LC-ωPBE-D3(BJ)/SMD//B3LYP-D4 run on cleavage by OH⁻ with N(CH3)4⁺ of the Si–N bond of Si(OSiH3)2(NH2)–NHSiH3, a silicon oxynitride cluster, in aqueous medium, 1 M pre-complexed etchant, +3 explicit H2O, associative route (remark: this method missed its lab check) finished: ΔG of the reactant complex vs. separated reactants (25 °C) = 32.3 kJ mol⁻¹, activation free energy from the separated reactants to the first transition state (Si–O bond formation) at 25 °C = 46.4 kJ mol⁻¹, ΔG(separated reactants → intermediate adduct) at 25 °C = 0.6 kJ mol⁻¹, free energy of the second transition state (Si–N bond breaking and 2 hydrogen transfers) with respect to the isolated reactants at 25 °C = 33.0 kJ mol⁻¹, product-complex free energy at 25 °C, referenced to the free reactants = -37.1 kJ mol⁻¹